When the aqueous equilibrium [Sc(NH3)(H2O)7]³⁺ ⇌ [Sc(NH3)(OH)(H2O)4]²⁺ + 2 H2O + H⁺ is calculated with ωB97M-V/C-PCM//B3LYP-D4 with no outer waters and a literature proton hydration energy (remark: the same calculation in ωB97M-V/SMD missed its lab check), the dissociation constant (pKa, 25 °C) is -7.7.